| Formula | Space group | Theory | Calculated Eg [eV] |
|---|---|---|---|
| Mg2Ag | I4/mmm | r2SCAN | 0.00 |
| Na2Pb3S4 | C2/m | HSE06 | 2.03 |